Calculated properties

formula, symmetry, case, method, remark, result
InCdBr3, Pnma, "Te substituting for Br (2-fold site), 1 in 24", GGA-PBEsol, "doubtful: the moment doesn't fit the electron count, so bands are partly filled on this k-mesh", net spin magnetic moment per cell 0.667 μB; largest local magnetic moment (spin contribution) 0.155 μB
Mo2Te3S, Cm, -, r2SCAN+rVV10, -, E_form -0.47 eV per atom
Zr2Sn, -, "thin film exposing the (100) face, slab thickness of about 8 Å", HSE, -, theoretical bandgap 0.00 eV
Ta2WSi2, P4/mbm, -, HSE, doubtful: it includes the strain energy of another functional's geometry, E_form -0.49 eV per atom
Pb4SSe2Te(11-20) surface, R3m, 8.7 Å thick film, HSE03, -, ionisation energy 4.94 eV
Mg2Ga2Al3, C2/m, "Si-for-Ga substitution (Si(Ga)), 1/8 substitution", PET-OMat-S (machine-learned potential), -, substitution energy E_sub 0.22 eV
In3PAs2, I-4m2, -, GGA-PBEsol, -, "c44 37.73 GPa; Poisson's ratio from the Hill-averaged bulk and shear moduli 0.296; empirically estimated Vickers hardness 4.280 GPa; speed of sound (longitudinal, polycrystalline) 4.272 km/s; transverse sound velocity v_t of the polycrystalline aggregate 2.299 km/s; Debye temperature from elastic wave velocities 254.4 K"
Mg6Pt5Au, P2/m, "Ag-for-Mg substitution (Ag(Mg)) (next to 2 Au, 4 Mg and 6 Pt), 1/12 substitution", HSE, -, DOS within ~0.4 eV of E_F 0.186 states/eV per atom
BaCaRh2Ge2, P4mm, "neutral Rh vacancy, 24-atom cell", optB88-vdW, -, DOS within ~0.4 eV of E_F 0.612 states/eV per atom
Cu2AlGaBr8, C2, -, GGA-PBEsol, -, threshold energy for strong absorption (10 per micrometer) 4.138 eV; reflectance at 589 nm 15.71 %; real refractive index (589 nm) 2.305; extinction coefficient at 589 nm 0.123; real refractive index (193 nm) 2.581; extinction coefficient at 193 nm 0.807
Sc4Te3SeCl4, Fmm2, -, r2SCAN+D3(BJ), -, electron band mass 1.26 m_e
Hf4IrAs(101) surface, P4/mcc, 6.3 Å thick film, DFT-LDA, doubtful: the differences between the cells may be largely numerical noise or rounding, work function Φ 4.03 eV
YRuIrSi2, I-4m2, -, GGA-PBEsol, -, E_form -1.07 eV per atom
Rb2NaMnO4(010) surface, P21/m, 11.9 Å thick film, HSEsol, -, electron affinity χ 1.91 eV
CoNi2Ga3, P4/mmm, -, HSE, -, DOS within ~0.2 eV of E_F 0.263 states/eV per atom
CrAl3(0001) surface, P63/mmc, 9.1 Å thick film, GGA-PBEsol, -, theoretical bandgap 0.00 eV